Simulation summary

[r2SCAN on HSE06 geometries] Si, Pt_{Si}, charge +1, spin 1/2, about C3v symmetry, nucleus: Pt with 4 Si at 2.36 to 2.37 Å, part of the defect, 2.37 Å from the atom with the most spin (remark: transition-metal guests' couplings missed their lab check; much of the isotropic part may be the PAW potential's error; the orbital term is left out, and may be large; in a test radical the isotropic part was over 25% off the all-electron value): isotropic ¹⁹⁵Pt hyperfine coupling constant A_iso = -331 MHz